Calculated properties

[r2SCAN] ZnBeSe2 [Pna21], (010) surface, ending in Se over ZnBe, pattern: 2 of 2 that end so, from the bulk band edges: CBM depth below vacuum = 2.83 eV
[HSE06] bismuth indate (BiInO3) [C2/c], (111)-oriented surface, terminated by half a plane of O over Bi, from the bulk band edges: CBM depth below vacuum = 2.50 eV